Simulation summary

Q: What does GGA-PBEsol give for BeHgZn3S5 (R3m)?
A: The hole eff. mass (directional harmonic avg.) is 0.512 m_0.

Task: estimate the r2SCAN+D3(BJ) result for BaO<sub>8</sub>Sr<sub>3</sub> (Immm).
Answer: hole eff. mass (directional harmonic avg.) 2.571 m_0

Q: What does GGA-PBEsol give for Li<sub>2</sub>NaO<sub>4</sub>Ta (C2/m) (remark: doubtful)?
A: The hole eff. mass (directional harmonic avg.) is 1.207 m_0.

Q: What does r²SCAN give for Rb<sub>2</sub>SSb<sub>2</sub>Se<sub>2</sub>Te (P1) (remark: doubtful)?
A: The hole eff. mass (directional harmonic avg.) is 2.652 m_0.

Q: What does HLE16 give for BiCa<sub>4</sub>IS<sub>2</sub> (I4/mmm)?
A: The hole eff. mass (directional harmonic avg.) is 0.509 m_0.

Task: estimate the DFT-LDA result for TiSiO4 (F-43m) (remark: doubtful).
Answer: hole eff. mass (directional harmonic avg.) 1.500 m_0

Task: estimate the r²SCAN result for Cs2NaLiTeSe (I212121).
Answer: hole eff. mass (directional harmonic avg.) 0.981 m_0, highest Γ-point phonon frequency of the simulation cell 269.8 1/cm and mixing energy relative to Cs<sub>2</sub>NaLiTe<sub>2</sub> and Cs<sub>2</sub>NaLiSe<sub>2</sub> in the P-4m2 structure 11.47 meV/atom

Task: estimate the DFT-LDA result for Ga<sub>2</sub>Mg<sub>2</sub>S<sub>2</sub>Se<sub>3</sub> (P-3m1).
Answer: hole eff. mass (directional harmonic avg.) 0.467 m_0